## GaBAsSb in No. 156
MS2 results
density of states within about 0.2 eV of the Fermi energy: 0.406 states/eV per atom
average Fermi velocity: 8.446 10⁵ m/s

## Co₄ScSi in No. 187, (0001)-plane biaxial strain: -2.4%
DFT-PBE results
density of states within about 0.2 eV of the Fermi energy: 1.165 states/eV per atom
spin polarization P close to the Fermi level: -51.98 %
highest spin moment of any atom: 1.203 Bohr magnetons
strain-induced change in total energy: 12.41 meV per atom
mean in-plane stress σ∥ (positive = tensile): -6.395 GPa

## fluorite-type CoSi2 in Fm-3m
DFT (r2SCAN) results
density of states within about 0.2 eV of the Fermi energy: 0.320 states/eV per atom
average Fermi velocity: 7.997 10⁵ m/s

## Ga₃InN₃As in No. 156
DFT-PBEsol results
density of states within about 0.2 eV of the Fermi energy: 0.118 states/eV per atom

## Al₄HfBa in No. 216
LAK results
density of states within about 0.2 eV of the Fermi energy: 0.659 states/eV per atom

## WNbS₂Se₂ in No. 156, (0001)-plane biaxial strain: -0.8%
GFN1-xTB (tight binding) results
density of states within about 0.2 eV of the Fermi energy: 0.754 states/eV per atom
strain-induced change in total energy: 1.044 meV per atom
mean in-plane stress σ∥ (positive = tensile): -1.384 GPa

## Nb3Al5 in Pmmm
DFT (r2SCAN) results
density of states within about 0.2 eV of the Fermi energy: 0.496 states/eV per atom

## HgPb₃STe₃ in No. 156
DFT-PBEsol results
remark: doubtful
density of states within about 0.2 eV of the Fermi energy: 0.193 states/eV per atom

## InCuSSe in No. 160
DFT (LDA) results
density of states within about 0.2 eV of the Fermi energy: 0.460 states/eV per atom
average Fermi velocity: 4.350 10⁵ m/s

## PbSrFeBiO6 in F-43m
DFT-PBE results
remark: not the ground state; doubtful
density of states within about 0.2 eV of the Fermi energy: 0.115 states/eV per atom
spin polarization P close to the Fermi level: -78.51 %

## CuCo₂Ru in No. 12
DFT (LDA) results
remark: not the ground state
density of states within about 0.2 eV of the Fermi energy: 1.540 states/eV per atom
average Fermi velocity: 2.111 10⁵ m/s
spin polarization P close to the Fermi level: -7.50 %
highest spin moment of any atom: 0.701 Bohr magnetons

## dibarium nitride in No. 166
LDA (VWN) results
density of states within about 0.2 eV of the Fermi energy: 0.666 states/eV per atom
average Fermi velocity: 2.743 10⁵ m/s

## Ba2FeSnO6 in P4/mmm
DFT-PBE results
remark: doubtful
density of states within about 0.2 eV of the Fermi energy: 0.093 states/eV per atom
spin polarization P close to the Fermi level: 21.99 %

## InSrPb₂O₆ in No. 225
DFT-PBEsol results
density of states within about 0.2 eV of the Fermi energy: 1.029 states/eV per atom

## D019 SnTi₃ in No. 194, pressure: 3 GPa
DFT-PBEsol results
density of states within about 0.2 eV of the Fermi energy: 1.004 states/eV per atom
Tm: 1898 K
measured: SnTi3 (P63/mmc) at ambient pressure: melting point = 1670 °C, or 1943 K (congruent)

## Hf2CrN3 in P-3m1
rSCAN results
density of states within about 0.2 eV of the Fermi energy: 0.286 states/eV per atom
spin polarization P close to the Fermi level: -12.64 %
highest spin moment of any atom: 2.281 Bohr magnetons

## NiCo₅Ti₄ in No. 123, (110)-plane biaxial strain: +1%
DFT-PBE results
density of states within about 0.2 eV of the Fermi energy: 1.045 states/eV per atom
spin polarization P close to the Fermi level: 31.01 %
highest spin moment of any atom: 0.983 Bohr magnetons

## WTaO₄ in No. 65
DFT (LDA) results
density of states within about 0.2 eV of the Fermi energy: 0.441 states/eV per atom

## Sc2Al2As3N in I4/mmm
DFT-PBEsol results
density of states within about 0.2 eV of the Fermi energy: 0.169 states/eV per atom
Hill shear modulus: 59.73 GPa
E_VRH: 149.8 GPa
elastic stiffness coefficient c11: 214.8 GPa
elastic stiffness coefficient c12: 52.39 GPa
elastic stiffness coefficient c13: 42.95 GPa

## WTi₃Si₂Ta₂ in No. 6
DFT (LDA) results
density of states within about 0.2 eV of the Fermi energy: 1.226 states/eV per atom

## NbSnHfS₆ in No. 156
DFT (r2SCAN) results
density of states within about 0.2 eV of the Fermi energy: 0.258 states/eV per atom

## NiCoSi₄ in No. 123
DFT (r2SCAN) results
density of states within about 0.2 eV of the Fermi energy: 0.179 states/eV per atom

## EuSrTi2O6 in P4/mmm
DFT-PBEsol results
remark: doubtful
density of states within about 0.2 eV of the Fermi energy: 0.623 states/eV per atom
spin polarization P close to the Fermi level: 71.43 %

## ordered W₀.₅Mo₀.₅N in No. 156
DFT-PBE results
density of states within about 0.2 eV of the Fermi energy: 0.669 states/eV per atom